Computed values

## AlGe₂TaO₆ [Fm-3m], at 8 GPa
DFT (PBEsol) results
atomic volume: 10.8 A^3/atom

## ordered Na₀.₄Li₀.₆F [I4/mmm]
PW91 results
remark: doubtful
hole conductivity effective mass (directional harmonic mean): 3.362 m₀

## Ba2NbSnO6 [P4/mmm], at 5 GPa
DFT (PBE) results
dilatation ΔV/V: -4.344 %

## red copper oxide (Cu₂O) [Pn-3m], +3% uniaxial strain along [111]
GW (G0W0@PBE) results
calculated band gap: 0.99 eV
expt.: unstrained Cu2O (Pn-3m): band gap 2.2 eV (direct)

## TiCo [Pm-3m]
LAK results
density of states N(E) averaged over approximately EF ± 0.2 eV: 0.495 states/eV per atom
average Fermi velocity: 4.387 10⁵ m/s
spin polarization ratio near the Fermi energy: 68.43 %
maximum local spin moment: 1.653 Bohr magnetons

## CdPbCs₂Br₆ [Pmm2]
DFT (PBE) results
effective mass of electrons: 0.35 m₀

## ZrNiSi2 [Pmn21], +1.5% uniaxial strain along [001]
PET-OMat-S (machine-learned potential) results
elastic strain energy: 1.161 meV/atom
applied uniaxial stress (σ > 0 for tension): 1.763 GPa

## AlW₂Hf₂C₃ [P-3m1], +3% biaxial strain in the (0001) plane
SevenNet-l3i5 (machine-learned potential) results
elastic strain energy: 19.50 meV/atom
average in-plane stress (tensile positive): 7.849 GPa